We ran DFT-r2SCAN on a Ga atom (bonded to 4 O; 3.72 Å from the defect) at an O vacancy (charge 0; the missing O was bonded to 3 Ga; nearest metals Ga at 1.5 Å, Ga at 1.6 Å, Ga at 2.3 Å, Ga at 3.4 Å and Ga at 3.4 Å) in a-GaZnO (Ga:Zn = 5:1) (remark: not checked against measurements; a learned potential made the glass; with the core hole its sign may differ) and found that its initial-state Ga 1s binding energy relative to the average for gallium in the defect-free film is -0.10 eV and its initial-state Ga 1s core-level binding energy shift relative to the same atom in the defect-free structure is 0.19 eV.